Calculated properties

At the r2SCAN level, SiB<sub>2</sub>O<sub>5</sub> (Ama2) shows a volume per atom of 14.7 A^3/atom.
At the r2SCAN level, FeNiB (Fmmm) shows a maximum local moment m<sub>max</sub> of 2.33 μB, a magnetisation μ<sub>0M</sub> of 1.10 T, an absolute value of the spin polarization at E<sub>F</sub> of 50 % and an E(lowest non-FM order) − E(FM) of 56 meV per magnetic atom.
At the r2SCAN level, BaCo4Pt2 (P42/mnm) shows a volume per atom of 17.1 A^3/atom.
According to r2SCAN+rVV10, InAlSn3N4 (P3m1) has a theoretical density of 5.21 g cm⁻³, an energy relative to competing phases of 80 meV atom⁻¹, a cohesion energy of 4.33 eV per atom and a total DOS at the Fermi energy of 0.19 per eV per atom.
At the HSE06 level, AlReO<sub>4</sub> (C2/m) shows an E (HSE06) of 353 GPa, a shear modulus calculated with the HSE06 hybrid functional of 139 GPa and a K of 260 GPa.
According to r2SCAN, Ag<sub>2</sub>AlSn<sub>3</sub>Ge<sub>3</sub> (Pmma) has a volume per atom of 24.4 A^3/atom.
According to PBEsol+DMFT at 600 K with a fixed double counting, paramagnetic, Mn2As (P4/nmm) (double counting: fixed, bands: pbesol, kelvin: 600) has a PM-state E<sub>gap</sub> (DMFT) of 0.0 eV, a long-time local moment from DMFT of 3.70 μB and a largest instantaneous local magnetic moment along one axis from DMFT of 3.82 μB.
At the r2SCAN level, the (011) face of V<sub>3</sub>BO (Cmcm) shows a γ<sub>surf</sub> of 2.69 J m-2.
According to r2SCAN+rVV10, RuSF<sub>2</sub> (C2/m) has a volume per atom of 14.7 A^3/atom.
According to r2SCAN+U, Ru<sub>2</sub>VO<sub>5</sub> (Cc) has a maximum local moment m<sub>max</sub> of 1.23 μB, a magnetisation μ<sub>0M</sub> of 0.14 T, an absolute value of the spin polarization at E<sub>F</sub> of 100 % and an E(lowest non-FM order) − E(FM) of -56.1 meV per magnetic atom.
According to PBEsol+DMFT at 600 K with a fixed double counting, paramagnetic, LuScCr4Si4 (P21/m) has a PM-state E<sub>gap</sub> (DMFT) of 0.0 eV, a m*/m<sub>band</sub> (DMFT) of 3.04, a Sommerfeld coefficient γ per formula unit from DMFT of 86.1 mJ/(mol K²), an instantaneous on-site magnetic moment m<sub>inst</sub> (DMFT) of 2.74 μB and a long-time local moment from DMFT of 1.88 μB.
According to r2SCAN, Nb<sub>3</sub>Pd<sub>4</sub>C<sub>3</sub> (P-3) has a formation energy of -0.25 eV per atom.
According to r2SCAN, YCo (R-3m) has an incompressibility of 59 GPa.
According to r2SCAN, Pd2AuGaO5 (P21/m) has a net spin moment of 0.00 μB/atom.
At the r2SCAN level, GeW<sub>2</sub>O<sub>6</sub> (P2<sub>1</sub>/c) shows a net spin moment of 0.00 μB/atom.
According to r2SCAN+rVV10, NbP<sub>2</sub>Se<sub>7</sub> (C2/m) has a theoretical density of 4.43 g cm⁻³, an energy relative to competing phases of -3 meV atom⁻¹ and a cohesion energy of 3.64 eV per atom.
At the r2SCAN level, AuAlWO<sub>6</sub> (C2) (nonmagnetic calculation) shows a theoretical density of 8.09 g cm⁻³ and a cohesion energy of 5.42 eV per atom.
At the r2SCAN level, BaY2SnSe6 (P-62m) shows a volume per atom of 33.4 A^3/atom.
According to PBEsol, ThFe<sub>2</sub>GeC (Cmcm) has a modulus of rigidity of 85 GPa and a modulus of elasticity of 220 GPa.
According to r2SCAN, BiIn<sub>3</sub>Te<sub>6</sub> (P-1) has a net spin moment of 0.00 μB/atom.
At the r2SCAN level, ScSi3N5 (Pna21) shows a calculated minimum direct band gap of 2.93 eV.
According to r2SCAN, Mo<sub>4</sub>Ir<sub>5</sub>Ge (P2<sub>1</sub>/m) has a volume per atom of 14.7 A^3/atom.
At the r2SCAN+rVV10 level, NiAs-type FeS (P6<sub>3</sub>/mmc) shows a modulus of rigidity of 57 GPa and a modulus of elasticity of 145 GPa.
At the r2SCAN level, the (041) face of YAlB<sub>4</sub> (Pbam) shows a γ<sub>surf</sub> of 1.97 J m-2.
At the the RPA on the bulk modulus (on r2SCAN's orbitals) level, Th3SeS2 (Immm) shows a B<sub>0</sub> (RPA) of 122 GPa.
According to r2SCAN+U+rVV10, FePdSbO<sub>5</sub> (P2<sub>1</sub>/c) has a formation energy of -1.34 eV per atom.
At the r2SCAN level, Ca<sub>2</sub>CuSe<sub>3</sub> (P2<sub>1</sub>/c) shows a theoretical density of 4.47 g cm⁻³, an energy relative to competing phases of 134 meV atom⁻¹ and a cohesion energy of 4.09 eV per atom.
At the r2SCAN level, orthorhombic TiNiSi (Pnma) shows a theoretical density of 5.75 g cm⁻³, an energy relative to competing phases of -81 meV atom⁻¹, a cohesion energy of 5.54 eV per atom and a total DOS at the Fermi energy of 0.12 per eV per atom.
According to r2SCAN, the (111) surface of Zr4V3CrAs4 (Pmmm) has an electron work function of 3.75 eV.
According to derived from r2SCAN and from diffusion Monte Carlo on cohesion (with LDA's fixed nodes), B<sub>2</sub>O<sub>3</sub> (Cc) has a cohesive energy density (CED) from diffusion quantum Monte Carlo of 0.911 eV/Å³.
According to r2SCAN, Gd<sub>3</sub>InO<sub>6</sub> (R-3) has a volume per atom of 15.1 A^3/atom.
At the r2SCAN+rVV10 level, ZnGa<sub>2</sub>As<sub>2</sub> (R3m) shows a net spin moment of 0.00 μB/atom.